Simulation summary

* Ni$_{2}$TiSi (space group P6$_{3}$/mmc): r2SCAN states at the Fermi level per eV per atom of its element (Ni 3d) 0.68, states at the Fermi level per eV per atom of its element (Ti 3d) 1.10, states at the Fermi level per eV per atom of its element (Si 3p) 0.39
* CrMnIr$_{6}$ (space group P4/mmm): r2SCAN states at the Fermi level per eV per atom of its element (Cr 3d) 0.52, states at the Fermi level per eV per atom of its element (Mn 3d) 0.56, states at the Fermi level per eV per atom of its element (Ir 5d) 0.76
* Y$_{3}$Mg$_{3}$PdCuAl (space group P-6): r2SCAN states at the Fermi level per eV per atom of its element (Y 4d) 1.43, states at the Fermi level per eV per atom of its element (Pd 4d) 0.12, states at the Fermi level per eV per atom of its element (Cu 3d) 0.091, states at the Fermi level per eV per atom of its element (Al 3p) 0.66
* ZrTi$_{2}$Pd (space group P4/mmm): r2SCAN states at the Fermi level per eV per atom of its element (Zr 4d) 0.51, states at the Fermi level per eV per atom of its element (Ti 3d) 1.24, states at the Fermi level per eV per atom of its element (Pd 4d) 0.20